Crystal, Symmetry, System, Theory, Remark, Result
PdPt11Te6, No. 1, pair in the far arrangement, DFT-PBEsol, -, N(E) within ~0.4 eV of EF 0.466 states/eV per atom
Ti2MnCo6As6, No. 148, -, DFT-r2SCAN, -, N(E) within ~0.4 eV of EF 0.615 states/eV per atom; DOS spin polarization near EF -6.39 %; largest local spin magnetic moment μ_spin 4.033 Bohr magnetons; mixing energy relative to TiCo2As2 and MnCo2As2 in the P-3m1 structure -6.828 meV/atom
Y4Ir4Ga, No. 12, "neutral Ga(Ir) center (9-fold site), 27-atom host supercell", DFT (LDA), -, N(E) within ~0.4 eV of EF 0.641 states/eV per atom
WPd9Zn2, No. 123, "Au(Pd) center (site 3 of 4), Au doping level: 5.56%", DFT-HSE06, -, N(E) within ~0.4 eV of EF 0.345 states/eV per atom
TiNbWN3, P-6, -, r²SCAN+SOC, -, N(E) within ~0.4 eV of EF 0.069 states/eV per atom
La2Sn5, No. 10, "Ba(La) center (12-fold site), site fraction 1/8", DFT-PBEsol, -, N(E) within ~0.4 eV of EF 0.507 states/eV per atom
Nb4O5, P42/nmc, "Bi substituting for Nb, 1 in 16", optPBE-vdW, -, N(E) within ~0.4 eV of EF 0.347 states/eV per atom
Ca2Ir4ZnGe3, C222, "Sb substituting for Ge (5-fold site), 1 in 9", DFT-HSE06, -, N(E) within ~0.4 eV of EF 0.308 states/eV per atom
TaNb2Mo3, P4/mmm, "Ti substituting for Nb, 1 in 8", GAM, -, N(E) within ~0.4 eV of EF 0.903 states/eV per atom
LaYAlGa, No. 119, -, DFT-PBEsol, -, N(E) within ~0.4 eV of EF 0.494 states/eV per atom; mixing energy relative to LaYAl2 and LaYGa2 in the Fm-3m structure 10.56 meV/atom
Sr2Rh4Sn3Sb, P-4m2, "neutral Sb-on-Rh antisite (site 2 of 3), 30-atom cell", DFT-HSE06, -, N(E) within ~0.4 eV of EF 0.406 states/eV per atom
SnSi4C3Ge2, No. 156, -, DFT (LDA), -, N(E) within ~0.4 eV of EF 0.149 states/eV per atom
rock salt NpP, -, "Se(P) center, Se doping level: 6.25%", DFT-r2SCAN, "doubtful: the cells may be in different spin or electronic states, so their differences needn't come from the stated change", N(E) within ~0.4 eV of EF 0.865 states/eV per atom; DOS spin polarization near EF 73.77 %; total magnetic moment per cell 62.07 Bohr magnetons; largest local spin magnetic moment μ_spin 3.562 Bohr magnetons
Cu3AlTe4, No. 215, "Ga(Al) center, site fraction 1/4", DFT-HSE06, -, N(E) within ~0.4 eV of EF 0.429 states/eV per atom
LiIrGa2, Fm-3m, "neutral Ga-on-Ir antisite, 32-atom cell", SCAN, -, N(E) within ~0.4 eV of EF 0.321 states/eV per atom
RuRhTe4, No. 14, -, TM, -, N(E) within ~0.4 eV of EF 0.539 states/eV per atom